Calculated properties

Ba2LuPO6 (space group Fm-3m), -0.8% biaxial strain in the (001) plane by r2SCAN -> lowest optical-branch frequency at the BZ center (negative for an imaginary mode) 140.3 cm-1, ε_∞ (isotropic average) 4.166, mean long-wavelength refractive index 2.041, linear birefringence (e-ray index minus o-ray index) 0.002
K3TaSeTe3 (space group R3m), +1.6% uniaxial strain along [1-100] by HSE06 -> lowest optical-branch frequency at the BZ center (negative for an imaginary mode) 43.09 cm-1
Sn₄TiS₄Se₆ (space group No. 156), (0001) biaxial strain, ε = +2.25% by SevenNet-l3i5+D3(BJ) (machine-learned potential) -> lowest optical-branch frequency at the BZ center (negative for an imaginary mode) 13.62 cm-1
Pt-Pd compound Pt₃Pd (space group No. 139), (001) biaxial strain, ε = +3% by HSE06 -> lowest optical-branch frequency at the BZ center (negative for an imaginary mode) 70.43 cm-1
strontium calcium silicide (SrCaSi) (space group No. 216) by PBEsol0 -> lowest optical-branch frequency at the BZ center (negative for an imaginary mode) 161.3 cm-1
Mg2CdZnO4 (space group I-42m) by r2SCAN -> lowest optical-branch frequency at the BZ center (negative for an imaginary mode) 130.2 cm-1
barium strontium platinum germanide (BaSrPt₂Ge₆) (space group No. 38), [001] axis strained uniaxially by -1.5% by r2SCAN -> lowest optical-branch frequency at the BZ center (negative for an imaginary mode) 82.06 cm-1
Ga₃BP₄ (space group No. 38) by GFN1-xTB (tight binding) -> lowest optical-branch frequency at the BZ center (negative for an imaginary mode) 70.10 cm-1
Hf2GaB6 (space group P6/mmm) by PBEsol -> lowest optical-branch frequency at the BZ center (negative for an imaginary mode) 76.32 cm-1, phonon contribution to the basal-plane electrical resistivity at room temperature 14.75 micro-ohm cm, phonon contribution to the c-axis resistivity at room temperature 11.86 micro-ohm cm, λ 0.445, mean free path of electrons at room temperature 9.595 nm
Ni-Cu compound NiCu₂ (space group No. 139), [110] axis strained uniaxially by -2.4% by optPBE-vdW -> lowest optical-branch frequency at the BZ center (negative for an imaginary mode) 141.0 cm-1
TaPd5 (space group Cmmm) by HSE06 -> lowest optical-branch frequency at the BZ center (negative for an imaginary mode) 90.15 cm-1
zinc carbodiimide (space group No. 119) by r2SCAN -> lowest optical-branch frequency at the BZ center (negative for an imaginary mode) 178.0 cm-1, ε_∞ (isotropic average) 3.478, mean long-wavelength refractive index 1.865, linear birefringence (e-ray index minus o-ray index) 0.604
barium lanthanum tin oxide (BaLa₂SnO₆) (space group No. 146) by MACE-MPA-0 (machine-learned potential) -> lowest optical-branch frequency at the BZ center (negative for an imaginary mode) 74.98 cm-1
vanadium molybdenum fluoride (VMoF₆) (space group No. 148) by PBEsol -> lowest optical-branch frequency at the BZ center (negative for an imaginary mode) 106.5 cm-1
Li₂MgCl₂Br₂ (space group No. 65) by r2SCAN -> lowest optical-branch frequency at the BZ center (negative for an imaginary mode) 74.12 cm-1, ε_∞ (isotropic average) 2.967, mean long-wavelength refractive index 1.722
Ta-Pd compound Ta₃Pd (space group No. 65) by LDA -> lowest optical-branch frequency at the BZ center (negative for an imaginary mode) 62.48 cm-1